DFT results

Q: What does LDA give for Cd2HgZnS4 in Pm?
A: The hole eff. mass (directional harmonic avg.) is 0.225 m_e.

Q: What does rVV10 give for Si$_{2}$HCl$_{5}$ in P2$_{1}$/c?
A: The hole eff. mass (directional harmonic avg.) is 2.632 m_e.

Q: What does PBEsol give for HfAl2F8 in C2/m?
A: The hole eff. mass (directional harmonic avg.) is 1.875 m_e, the G$_{H}$ is 24.59 GPa, the Hill Young's modulus E$_{H}$ is 63.91 GPa, the Poisson's ratio from the Hill-averaged bulk and shear moduli is 0.299 and the longitudinal wave velocity of the polycrystalline aggregate is 4.491 km/s.

Q: What does rev-vdW-DF2 give for Sn$_{2}$S$_{3}$Se in C2/m (under biaxial strain of -1% in the (001) plane)?
A: The hole eff. mass (directional harmonic avg.) is 0.599 m_e, the strain energy is 1.260 meV per atom and the avg. in-plane stress (+ = tension) is -0.783 GPa.

Task: estimate the r2SCAN result for CsAlS$_{2}$ in C2/c.
Answer: hole eff. mass (directional harmonic avg.) 1.918 m_e

Task: estimate the rVV10 result for C$_{12}$H$_{12}$N$_{2}$Te$_{2}$ in P$\bar{1}$ (3 GPa) (remark: doubtful: the cell isn't fully relaxed).
Answer: hole eff. mass (directional harmonic avg.) 0.811 m_e

Task: estimate the r2SCAN result for Ca$_{3}$SO$_{6}$ in R$\bar{3}$ (constrained to the Ca$_{3}$SeO$_{6}$ lattice) (remark: doubtful).
Answer: hole eff. mass (directional harmonic avg.) 2.609 m_e

Task: estimate the GFN1-xTB (tight binding) result for karrooite (MgTi$_{2}$O$_{5}$) (+1.6% biaxial (010) strain at constant perpendicular cell length).
Answer: hole eff. mass (directional harmonic avg.) 0.775 m_e, strain energy 4.369 meV per atom and avg. in-plane stress (+ = tension) 4.232 GPa